Hf8Ga2C3N3 [P-3m1], neutral Ga-on-C antisite (site 1 of 2), 48-atom cell by PBEsol -> average DOS within approximately ±0.4 eV of the Fermi level 0.296 states/eV per atom
triclinic As3 Sb2 Te1 Y6 [P1̄], Mo_{Sb}, 1 out of 6 by PBEsol (remark: doubtful: the result may have an error that comes from the set-up or the analysis) -> mean dopant–neighbour distance over the 6 closest atoms 2.929 Å
orthorhombic Mg2 Rh1 Sr1 [Cmcm], (001) facet, slab thickness = 8.0 Å by PBEsol -> surface energy 0.82 J/m^2
Ba2IrO6 [P63mc], Rh substituting for Ir, 1 in 4 by r2SCAN -> average DOS within approximately ±0.4 eV of the Fermi level 0.514 states/eV per atom, spin polarization near the Fermi level -45.43 %, cell spin magnetic moment 2.042 μB, highest spin moment of any atom 1.271 μB
trigonal Hf1 N6 Nb1 Zr4 [P3m1], H_{N} (site 6 of 6), 1 out of 18 by MACE-MPA-0 (machine-learned potential) -> energy of substitution 1.33 eV
rhombohedral B2 C1 Pu1 [R3̄m] by PBEsol -> net magnetic moment μ 1.16 μ_B/atom
tetragonal LaNbO₄ (lanthanum orthoniobate) [I4₁/a], (101) facet, slab thickness = 9.7 Å by PBEsol -> electron affinity 1.35 eV
tetragonal Co2 Dy1 Ge2 [I4/mmm], (100) facet, slab thickness = 3.9 Å by PBEsol -> surface energy 1.78 J/m^2
MoWCo4Ni2 [Cmmm] by SevenNet-0 (machine-learned potential) -> polycrystalline shear modulus in the Voigt-Reuss-Hill approximation 66.62 GPa, Hill-averaged Young's modulus 182.9 GPa, max. Γ phonon freq. (computed cell) 258.0 cm^-1, energy of mixing ΔE_mix (reference states: WCo₂Ni and MoCo₂Ni, both in space group I4/mmm) -1.372 meV per atom, polycrystalline Poisson's ratio ν (Hill average) 0.373, longitudinal wave speed cL in a polycrystal 5.446 km/s
rhombohedral ordered AlAs₀.₅Sb₀.₅ [R3̄m], (010) facet, slab thickness = 7.6 Å by HSE06 (remark: doubtful: it includes the strain energy of another functional's geometry) -> surface energy 0.59 J/m^2
monoclinic ordered Cd₀.₈₇₅Zn₀.₁₂₅Se₀.₆₂₅Te₀.₃₇₅ [Pm], Cl_{Se} (site 2 of 5), 1 out of 10 by PBEsol -> energy of substitution 0.45 eV
Ba2IrPt3Ge4 [P-4m2], Sr substituting for Ba, 1 in 8 by r2SCAN -> lattice parameter a 4.418 Å, lattice parameter c 10.49 Å, mean dopant–neighbour distance over the 16 closest atoms 3.386 Å, ΔV_atom/V_atom -0.863 %
orthorhombic Cs1 Ga1 H4 [Pnma], V_{Ga}⁰, supercell of 48 atoms by r2SCAN -> avg. 1NN radial relaxation around the defect (+ outward, − inward) -0.532 Å, largest atomic shift in the host crystal 2.751 Å
orthorhombic Ge1 Ni1 Pt5 Si2 [Amm2] by PBEsol -> K0 215 GPa
tetragonal B2 Nb3 [P4/mbm], Mn_{Nb} (12-fold site), 4.17% Mn-doped by r2SCAN -> lattice parameter a 6.170 Å, lattice parameter c 3.288 Å, mean dopant–neighbour distance over the 12 closest atoms 2.667 Å, ΔV_atom/V_atom -1.341 %
MnAu2Zn [Fm-3m] by LDA -> net magnetic moment μ 0.97 μ_B/atom; vs experiment: MnAu2Zn (B2, Pm-3m): saturation moment per atom = 1.15 μB
Ta3CN2 [P-6m2], H substituting for N (site 1 of 2), 1 in 16 by MACE-MPA-0 (machine-learned potential) -> energy of substitution 2.67 eV
trigonal Al3 Au1 Ca3 Ge2 [P31m], V_{Al}⁰, 27-site supercell, all Δμ = 0 relative to the elemental phases by LDA (remark: doubtful: it includes the strain energy of another functional's geometry) -> defect formation energy 1.54 eV
NaAlI4 [I-4], Ga substituting for Al, 1 in 8 by mBEEF (remark: doubtful: it includes the strain energy of another functional's geometry) -> energy of substitution 1.00 eV
tetragonal ordered NbW₀.₂Mo₀.₈ [P4/mmm] by HSE06 -> theoretical bandgap 0.00 eV
monoclinic B1 C1 P2 Ru4 Y2 [C2/m] by PBEsol -> theoretical bandgap 0.00 eV
rhombohedral Ba1 O32 Pb1 Ta15 [R3] by HSE06 -> mean atomic volume 12.8 Å^3/atom
monoclinic F5 Ga1 Ti1 [C2/c], La_{Ti}, 1 out of 4 by PBEsol -> highest spin moment of any atom 0.350 μB
tetragonal Mn3 Pd4 Zn1 [I4/mmm], V_{Pd}⁰, supercell of 32 atoms by r2SCAN+rVV10 -> average DOS within approximately ±0.4 eV of the Fermi level 0.312 states/eV per atom, cell spin magnetic moment 0.028 μB, highest spin moment of any atom 4.267 μB